DFT results

Q: What does r2SCAN+rVV10 give for a single antimony adatom on the bare NiSi(010) surface indexed in the Pnma setting with b as the smallest lattice parameter (remark: probably depends on the cell's size; the thin slab distorts; the surface is metastable, as it has a lower form)?
A: The distance to the nearest Si atom (at the easiest hop's saddle) is 2.54 Å, the height above the clean surface's outermost atom (at the easiest hop's saddle) is 1.95 Å, the Bader charge (at the easiest hop's saddle) is -0.04 e and the magnitude of its Hirshfeld spin moment (at the easiest hop's saddle) is 0.00 μB.

Q: What does r²SCAN give for Ti substituting for Sc at the coincidence interface of Al3Sc(111) with Ti-terminated TiN(111) (substituting for Sc 1.3 Å from the interface plane, one solute atom per 0.87 nm², matched at 1:4 surface cells, rotated by 0°, TiN strained by -3.4% and -3.4%) (remark: not checked against measurements; an idealized interface, with no sites tried inside the TiN)?
A: The segregation energy from a substitutional site in bulk Al3Sc (negative if bound) is -0.30 eV.

Q: What does PW6B95-D3(BJ)//ωB97X-D3(BJ) give for the gas-phase silylation Cu(iPr-amd) + SiH2Cl2 → Cu(SiHCl2) + HiPr-amd (HiPr-amd: N,N'-diisopropylacetamidine, iPr-amd: N,N'-diisopropylacetamidinate) (remark: not checked against measurements)?
A: The reaction enthalpy at 298 K is -16.7 kJ/mol.

Q: What does HSE06-D3(BJ)//r2SCAN+rVV10 with a ωB97M-V cluster correction give for the reaction H(g) + F* → HF(g) (abstraction by a radical) at a surface Si atom on Si(111):F (1.15 nm² cell) (remark: r2SCAN+rVV10 missed its lab check on barriers)?
A: The activation barrier (from the adsorbed state) is 1.10 eV, the transition-state energy (relative to the separated reactants) is 1.12 eV, the reverse barrier (from the adsorbed products) is 1.58 eV and the overall barrier (largest rise from any state to a later one, desorption included) is 1.12 eV.